Calculated properties

With HSE06, we obtain for the vacancy-fluorine pair (V(Ge)–F(i)) in diamond-cubic germanium (Fd-3m, No. 227) (at the measured lattice, charge 0, spin 1/2, about Cs symmetry, nucleus: Ge with 3 Ge at 2.46 to 2.57 Å and 1 F at 2.82 Å, 3.75 Å from the atom with the most spin, mean of 2 alike) (remark: sensitive to the k-mesh; rough, as it's sensitive to the k-mesh; the isotropic part lacks core polarization) a smallest-magnitude principal value of the ⁷³Ge hyperfine tensor of -19.6 MHz, an intermediate-magnitude principal value of the ⁷³Ge hyperfine tensor of -20.6 MHz and a principal component of A(⁷³Ge) with the largest absolute value of -21.5 MHz.
With HSE06, we obtain for the hydrogen-hydrogen pair (H(i)–H(i)) in quartz-type germanium(IV) oxide (charge +1, spin 1/2, about C1 symmetry, nucleus: Ge with 4 O at 1.74 to 2.19 Å, with the most spin) (remark: this charge is never the stable one; the isotropic part lacks core polarization) a smallest-magnitude principal value of the ⁷³Ge hyperfine tensor of -888 MHz, an intermediate-magnitude principal value of the ⁷³Ge hyperfine tensor of -891 MHz and a principal component of A(⁷³Ge) with the largest absolute value of -933 MHz.